{"formula": "amorphous InGaZnO4 of low density (5.53 g/cm³)", "case": "Ga atom (neighbours O at 1.83, 1.93, 2.10 and 2.13 Å; H at 1.63 Å; nearest metal Zn at 2.79 Å; 1.63 Å from the defect) at an O vacancy holding two H (charge 0; as two H on metals; the missing O was bonded to 2 In, 1 Ga and 1 Zn; nearest metals Ga at 1.7 Å, Zn at 2.1 Å, In at 2.5 Å, In at 2.8 Å and Ga at 2.9 Å)", "xc": "HSE06 ΔSCF on r2SCAN geometries", "remark": "not checked against measurements; a learned potential made the glass", "Ga 2p core-level binding energy shift relative to the Ga average in the defect-free film [eV]": -0.20}
{"formula": "decomposition of surface-bound NH2N to surface-bound NH2 and nitrogen adatom on Mo(321)", "xc": "harmonic transition-state theory on r2SCAN+rVV10//rev-vdW-DF2", "remark": "the same calculation in rev-vdW-DF2 missed its lab check on barriers", "200 °C forward rate constant, log10(k/s⁻¹)": 8.0, "300 °C forward rate constant, log10(k/s⁻¹)": 9.0, "400 °C forward rate constant, log10(k/s⁻¹)": 9.7, "log10 of the reverse rate constant in s⁻¹ at 300 °C, per site at unit coverages": -14.1}
{"formula": "thermal ALD process for WSi2 with WF6 as the first precursor and SiH3N(CH3)2 as the second reactant on Si-terminated tetragonal WSi2(112)", "case": "doses: 10 Pa for 2 s then 100 Pa for 10 s, with 5 s purges", "xc": "a mean-field microkinetic model on RPBE//rev-vdW-DF2 (worse than guessing on published processes)", "remark": "this model missed its lab check; some by-products' volatility is assumed; saturation is unsure, as dense layers rebuild the surface; no growth of WSi2; that may be false, as this functional puts deposition too far uphill; not yet steady", "net Si loading per cycle at T = 100 °C [atoms/nm²]": 0.00, "net W loading per cycle at T = 100 °C [atoms/nm²]": 0.00, "net Si loading per cycle at T = 300 °C [atoms/nm²]": -0.026, "net W loading per cycle at T = 300 °C [atoms/nm²]": 0.056}
{"formula": "N-doped amorphous In-Zn-O (one N_O, In:Zn = 2:1)", "case": "O site, pre-defect bonds to In of 2.09/2.09/2.12 Å, EF = EC, vs. ½N2 and ½O2", "xc": "HISS", "remark": "a learned potential made the glass; not checked against measurements, and a related check on crystals missed; a single hole may be bound too weakly; one site in one model", "defect formation energy, q = 0 [eV]": 4.59}